Calculated properties

the aqueous cleavage of the B-O bond of B(OH)2-OH by H2O2 (keeping its O-O bond), 3 further explicit waters, etchant at 1 mol/L, associative path
functional: PBE0-D3(BJ)/SMD//B3LYP-D4
remark: this method missed its lab check
Gibbs energy change ΔG for forming the prereaction complex from the separated reactants at 25 °C: 20.2 kJ mol⁻¹
ΔG(INT1, adduct) at 25 °C relative to separated reactants: 56.9 kJ mol⁻¹
free energy of intermediate 2 (an adduct) with respect to the isolated reactants at 25 °C: 49.3 kJ mol⁻¹
G(TS3, B-O breaking) − ΣG(isolated reactants) at 25 °C: 56.7 kJ mol⁻¹
Gibbs free energy of the product complex relative to the separated reactants at 25 °C: 24.9 kJ mol⁻¹

HF-induced Si–H bond rupture in SiF3-H in aqueous media, extra explicit waters: 3, etchant: 1 M, mechanism: associative
functional: PBE0-D3(BJ)/SMD//B3LYP-D4
remark: this method missed its lab check
Gibbs energy change ΔG for forming the prereaction complex from the separated reactants at 25 °C: 33.1 kJ mol⁻¹
ΔG(INT1, adduct) at 25 °C relative to separated reactants: 1.5 kJ mol⁻¹
Gibbs free energy change ΔG on going from the separated reactants to the second TS (Si–O bond formation) at 25 °C: 32.2 kJ mol⁻¹
free energy of intermediate 2 (an adduct) with respect to the isolated reactants at 25 °C: 28.1 kJ mol⁻¹
Gibbs energy of the third transition state relative to the separated reactants (Si-H breaks and H transfer, 25 °C): 48.2 kJ/mol
Gibbs free energy of the product complex relative to the separated reactants at 25 °C: -73.6 kJ mol⁻¹

the aqueous cleavage of the Ge-H bond of GeH(SiH3)(OH)-H (a cluster model of SiGe) by HF, 3 further explicit waters, etchant at 1 mol/L, associative path
functional: LC-ωPBE-D3(BJ)/SMD//B3LYP-D4
remark: this method missed its lab check
Gibbs energy change ΔG for forming the prereaction complex from the separated reactants at 25 °C: 18.0 kJ mol⁻¹
ΔG‡(TS1) relative to separated reactants (Ge–F formation + 4 H transfers, 25 °C): 63.9 kJ mol⁻¹
ΔGIM relative to the sum of the isolated reactants (adduct intermediate, T = 25 °C): 12.9 kJ mol⁻¹
G_TS2 − ΣG(isolated reactants) at 25 °C (cleavage of the Ge–H bond accompanied by 4 H transfers): 130.8 kJ mol⁻¹
Gibbs free energy of the product complex relative to the separated reactants at 25 °C: -4.1 kJ mol⁻¹

aqueous cleavage of the B-O bond of B(OH)2-OSi(OH)3 (a cluster model of borosilicate glass) by H2O2 (keeping its O-O bond), extra explicit waters: 3, etchant: 1 M, mechanism: associative
functional: ωB97M-V/SMD//B3LYP-D4
remark: this method missed its lab check
Gibbs energy change ΔG for forming the prereaction complex from the separated reactants at 25 °C: 19.2 kJ mol⁻¹
ΔG(INT1, adduct) at 25 °C relative to separated reactants: 49.2 kJ mol⁻¹
Gibbs free energy of the second transition state (H transfer) relative to the separated reactants at 25 °C: 57.8 kJ mol⁻¹
free energy of intermediate 2 (an adduct) with respect to the isolated reactants at 25 °C: 56.4 kJ mol⁻¹
G(TS3, B-O breaking) − ΣG(isolated reactants) at 25 °C: 57.0 kJ mol⁻¹
Gibbs free energy of the product complex relative to the separated reactants at 25 °C: 26.1 kJ mol⁻¹

the aqueous cleavage of the Ga-N bond of Ga(OH)2(H2O)-NHGa(OH)2(H2O) (a cluster model of GaN) by OH⁻, 3 further explicit waters, etchant at 1 mol/L, hydrolysis
functional: ωB97M-V/SMD//B3LYP-D4
remark: this method missed its lab check; includes the metal's uptake of water; the metal may hold too few waters; forms with a further bridge, which can be much lower, were left out
Gibbs energy change ΔG for forming the prereaction complex from the separated reactants at 25 °C: -56.8 kJ mol⁻¹
Gibbs free energy of activation for Ga–N bond cleavage at 25 °C relative to the separated reactants: 6.4 kJ mol⁻¹
Gibbs free energy of the product complex relative to the separated reactants at 25 °C: -60.0 kJ mol⁻¹

the aqueous cleavage of the Si-O bond of Si(OH)2-O in the ring Si(OH)2O(Si(OH)2O)3 (a cluster model of SiO2) by F⁻, 3 further explicit waters, etchant at 1 mol/L, associative path
functional: PBE0-D3(BJ)/SMD//B3LYP-D4
remark: this method missed its lab check
Gibbs energy change ΔG for forming the prereaction complex from the separated reactants at 25 °C: -24.0 kJ mol⁻¹
free energy of the Si–F bond-forming transition state TS1 relative to the isolated reactants at 25 °C: 18.8 kJ mol⁻¹
ΔGIM relative to the sum of the isolated reactants (adduct intermediate, T = 25 °C): 0.3 kJ mol⁻¹
G(TS2) − G(separated reactants) for the Si–O bond-breaking step at 25 °C: 34.2 kJ mol⁻¹
Gibbs free energy of the product complex relative to the separated reactants at 25 °C: -4.2 kJ mol⁻¹

the aqueous cleavage of the Si-N bond of Si(OSiH3)3-NHSiH3 (a cluster model of silicon oxynitride) by HF2⁻, 3 further explicit waters, etchant at 1 mol/L, associative path
functional: ωB97M-V/SMD//B3LYP-D4
remark: this method missed its lab check
Gibbs energy change ΔG for forming the prereaction complex from the separated reactants at 25 °C: 29.8 kJ mol⁻¹
free energy of the Si–F bond-forming transition state TS1 relative to the isolated reactants at 25 °C: 45.3 kJ mol⁻¹
ΔG(INT1, adduct) at 25 °C relative to separated reactants: 29.5 kJ mol⁻¹
Gibbs free energy of the second transition state (H transfer) relative to the separated reactants at 25 °C: 39.8 kJ mol⁻¹
free energy of intermediate 2 (an adduct) with respect to the isolated reactants at 25 °C: 8.7 kJ mol⁻¹
G(TS3, Si-N breaking) − ΣG(isolated reactants) at 25 °C: 22.7 kJ mol⁻¹

F⁻-mediated splitting of B(OH)2-OB(OH)2 (B2O3 model cluster) at its B–O bond under aqueous conditions, extra explicit waters: 3, etchant: 1 M, mechanism: associative
functional: LC-ωPBE-D3(BJ)/SMD//B3LYP-D4
remark: this method missed its lab check
Gibbs energy change ΔG for forming the prereaction complex from the separated reactants at 25 °C: 17.7 kJ mol⁻¹
free energy of the B–F bond-forming transition state TS1 relative to the isolated reactants at 25 °C: 38.2 kJ mol⁻¹
ΔGIM relative to the sum of the isolated reactants (adduct intermediate, T = 25 °C): 11.2 kJ mol⁻¹
G(TS2) − G(separated reactants) for the B–O bond-breaking step at 25 °C: 77.6 kJ mol⁻¹
Gibbs free energy of the product complex relative to the separated reactants at 25 °C: 9.5 kJ mol⁻¹